[HISS] diamond cubic elemental silicon, substitutional Ga adjacent to a Si vacancy (Ga_Si–V_Si), net spin 1 μB at charge 0 and 2 μB at charge -1 (remark: the spin is unsure; such values missed their lab check): emission FWHM at 0 K for electron capture in charge state 0 = 0.14 eV, emission linewidth at 0 K for hole capture by the -1 charge state = 0.06 eV
[r2SCAN meta-GGA] m-hafnium(IV) oxide, Co interstitial defect (Co_i), net spin 1 μB at charge +2 and 2 μB at charge +1 (remark: a lower electronic state was found; such values missed their lab check): emission FWHM at 0 K for electron capture in charge state +2 = 0.57 eV